{"formula": "B33 ZrNi", "sg": "Cmcm", "case": "(010) surface, no spin", "xc": "r²SCAN", "electron work function [eV]": 3.6}
{"formula": "La2ON", "sg": "R-3m", "case": "(0001) surface", "xc": "r²SCAN", "surface energy per unit area [J/m²]": 1.1}
{"formula": "TlPb2Cl4F3(2 0 1) slab", "sg": "C2/m", "xc": "r2SCAN+rVV10", "remark": "perhaps lowered by a distortion", "surface energy per unit area [J/m²]": 0.1}
{"formula": "homoepitaxial Al(100) film grown at 0.5 ML/s, 240 K and −2% strain", "xc": "GGA-PBE", "step-edge descent barrier [eV]": 0.563}
{"formula": "Pt/Ru(0001), 250 °C, 100 Pa", "xc": "PBE", "remark": "counted from water less hydrogen", "energy of adsorbed oxygen [eV]": 1.87}
{"formula": "Ag9GaS6", "sg": "P213", "xc": "r2SCAN+rVV10", "V/N [Å³/atom]": 20}
{"formula": "TcPd9CAs", "sg": "Pmm2", "xc": "r²SCAN", "V/N [Å³/atom]": 15}
{"formula": "Ba2La7In3N3", "sg": "Cmmm", "xc": "GGA-PBE", "theoretical density [g cm⁻³]": 6.27, "E_hull (compound itself excluded from the hull) [meV per atom]": 48, "cohesive energy [eV atom⁻¹]": 4.51, "DOS(EF) [per eV per atom]": 0.59}